Simulation summary

[HSE06] MgNiO2 (R-3m, #166), temperature: 300, grain: 20: four-phonon scattering rate normalized to the total rate for heat-carrying phonons at 300 K (BTE at the HSE06 level) = 6.1 %, phonon MFP at 50% of cumulative κL at 300 K from the HSE06 Boltzmann transport equation = 44.4 nm
[HSE06] NiCo2(AsO4)2 (C2/m, #12), temperature: 300: four-phonon scattering rate normalized to the total rate for heat-carrying phonons at 300 K (BTE at the HSE06 level) = 3.6 %, phonon MFP at 50% of cumulative κL at 300 K from the HSE06 Boltzmann transport equation = 39.1 nm
[HSE06] Mg8Ni3Mn2O13 (P1, #1), temperature: 300: four-phonon scattering rate normalized to the total rate for heat-carrying phonons at 300 K (BTE at the HSE06 level) = 4.0 %, phonon MFP at 50% of cumulative κL at 300 K from the HSE06 Boltzmann transport equation = 76.4 nm
[HSE06] MnSc2S4 (Fd-3m), temperature: 300: four-phonon scattering rate normalized to the total rate for heat-carrying phonons at 300 K (BTE at the HSE06 level) = 5.9 %, phonon MFP at 50% of cumulative κL at 300 K from the HSE06 Boltzmann transport equation = 129.0 nm
[HSE06] ZnMnS2 (I-42d, #122), temperature: 300: four-phonon scattering rate normalized to the total rate for heat-carrying phonons at 300 K (BTE at the HSE06 level) = 21.3 %, phonon MFP at 50% of cumulative κL at 300 K from the HSE06 Boltzmann transport equation = 308.8 nm
[HSE06+D3] MoOF3 (Imm2), temperature: 300: four-phonon scattering rate normalized to the total rate for heat-carrying phonons at 300 K (BTE at the HSE06 level) = 25.7 %, phonon MFP at 50% of cumulative κL at 300 K from the HSE06 Boltzmann transport equation = 8.4 nm
[HSE06] MoBO3 (R-3c, #167), temperature: 300: four-phonon scattering rate normalized to the total rate for heat-carrying phonons at 300 K (BTE at the HSE06 level) = 2.9 %, phonon MFP at 50% of cumulative κL at 300 K from the HSE06 Boltzmann transport equation = 90.3 nm
[HSE06] MnGe3O8 (Cmmm, #65), temperature: 300: four-phonon scattering rate normalized to the total rate for heat-carrying phonons at 300 K (BTE at the HSE06 level) = 2.6 %, phonon MFP at 50% of cumulative κL at 300 K from the HSE06 Boltzmann transport equation = 77.9 nm
[HSE06] γ-Ni2SiO4, temperature: 300, grain: 20: four-phonon scattering rate normalized to the total rate for heat-carrying phonons at 300 K (BTE at the HSE06 level) = 3.0 %, phonon MFP at 50% of cumulative κL at 300 K from the HSE06 Boltzmann transport equation = 115.3 nm
[HSE06] SnAs2 (Pnma, #62), temperature: 300: four-phonon scattering rate normalized to the total rate for heat-carrying phonons at 300 K (BTE at the HSE06 level) = 10.2 %, phonon MFP at 50% of cumulative κL at 300 K from the HSE06 Boltzmann transport equation = 41.8 nm
[HSE06] SrFe2O4 (P21), temperature: 300: four-phonon scattering rate normalized to the total rate for heat-carrying phonons at 300 K (BTE at the HSE06 level) = 11.6 %, phonon MFP at 50% of cumulative κL at 300 K from the HSE06 Boltzmann transport equation = 27.6 nm
[HSE06] KFeOS (Cmcm, #63), temperature: 300: four-phonon scattering rate normalized to the total rate for heat-carrying phonons at 300 K (BTE at the HSE06 level) = 28.0 %, phonon MFP at 50% of cumulative κL at 300 K from the HSE06 Boltzmann transport equation = 4.9 nm
[HSE06] NiPtO3 (R3c, #161), temperature: 300: four-phonon scattering rate normalized to the total rate for heat-carrying phonons at 300 K (BTE at the HSE06 level) = 2.3 %, phonon MFP at 50% of cumulative κL at 300 K from the HSE06 Boltzmann transport equation = 233.3 nm
[HSE06] Ba2CuWO6 (Cmc21, #36), temperature: 300: four-phonon scattering rate normalized to the total rate for heat-carrying phonons at 300 K (BTE at the HSE06 level) = 7.4 %, phonon MFP at 50% of cumulative κL at 300 K from the HSE06 Boltzmann transport equation = 14.1 nm
[HSE06] Li2VO2F (P-3m1, #164), temperature: 300: four-phonon scattering rate normalized to the total rate for heat-carrying phonons at 300 K (BTE at the HSE06 level) = 19.0 %, phonon MFP at 50% of cumulative κL at 300 K from the HSE06 Boltzmann transport equation = 8.3 nm
[HSE06] CuMg5O6 (C2, #5), temperature: 300: four-phonon scattering rate normalized to the total rate for heat-carrying phonons at 300 K (BTE at the HSE06 level) = 8.2 %, phonon MFP at 50% of cumulative κL at 300 K from the HSE06 Boltzmann transport equation = 12.9 nm
[HSE06] Mg4CuAg3Sb4 (Cc, #9), temperature: 300: four-phonon scattering rate normalized to the total rate for heat-carrying phonons at 300 K (BTE at the HSE06 level) = 16.8 %, phonon MFP at 50% of cumulative κL at 300 K from the HSE06 Boltzmann transport equation = 13.4 nm
[HSE06] CsCrVO3F3 (Pnma, #62), temperature: 300: four-phonon scattering rate normalized to the total rate for heat-carrying phonons at 300 K (BTE at the HSE06 level) = 10.8 %, phonon MFP at 50% of cumulative κL at 300 K from the HSE06 Boltzmann transport equation = 2.8 nm
[HSE06] TlCuF6 (R-3, #148), temperature: 300: four-phonon scattering rate normalized to the total rate for heat-carrying phonons at 300 K (BTE at the HSE06 level) = 15.4 %, phonon MFP at 50% of cumulative κL at 300 K from the HSE06 Boltzmann transport equation = 43.5 nm
[HSE06] FeAlF6 (R-3, #148), temperature: 300: four-phonon scattering rate normalized to the total rate for heat-carrying phonons at 300 K (BTE at the HSE06 level) = 13.0 %, phonon MFP at 50% of cumulative κL at 300 K from the HSE06 Boltzmann transport equation = 6.5 nm
[HSE06] CrTaO4 (P2/m, #10), temperature: 300: four-phonon scattering rate normalized to the total rate for heat-carrying phonons at 300 K (BTE at the HSE06 level) = 6.0 %, phonon MFP at 50% of cumulative κL at 300 K from the HSE06 Boltzmann transport equation = 36.9 nm
[HSE06] Mg2CuAgSb2 (I-4c2, #120), temperature: 300: four-phonon scattering rate normalized to the total rate for heat-carrying phonons at 300 K (BTE at the HSE06 level) = 11.3 %, phonon MFP at 50% of cumulative κL at 300 K from the HSE06 Boltzmann transport equation = 16.2 nm
[HSE06] CuPdO2 (Pmna, #53), temperature: 300: four-phonon scattering rate normalized to the total rate for heat-carrying phonons at 300 K (BTE at the HSE06 level) = 8.0 %, phonon MFP at 50% of cumulative κL at 300 K from the HSE06 Boltzmann transport equation = 199.8 nm, increase in lattice thermal conductivity on isotopic purification at 300 K (HSE06) = 7.0 %
[HSE06] MgMnO2 (R-3m, #166), temperature: 300, grain: 20: four-phonon scattering rate normalized to the total rate for heat-carrying phonons at 300 K (BTE at the HSE06 level) = 10.2 %, phonon MFP at 50% of cumulative κL at 300 K from the HSE06 Boltzmann transport equation = 23.3 nm
[HSE06] NiTaO4 (I41md), temperature: 300: four-phonon scattering rate normalized to the total rate for heat-carrying phonons at 300 K (BTE at the HSE06 level) = 5.2 %, phonon MFP at 50% of cumulative κL at 300 K from the HSE06 Boltzmann transport equation = 65.6 nm
[HSE06] Y2W3O12 (C2/c, #15), temperature: 300: four-phonon scattering rate normalized to the total rate for heat-carrying phonons at 300 K (BTE at the HSE06 level) = 6.4 %, phonon MFP at 50% of cumulative κL at 300 K from the HSE06 Boltzmann transport equation = 15.3 nm
[HSE06] Ni4VO5 (I4/m, #87), temperature: 300: four-phonon scattering rate normalized to the total rate for heat-carrying phonons at 300 K (BTE at the HSE06 level) = 4.8 %, phonon MFP at 50% of cumulative κL at 300 K from the HSE06 Boltzmann transport equation = 96.4 nm, increase in lattice thermal conductivity on isotopic purification at 300 K (HSE06) = 1.9 %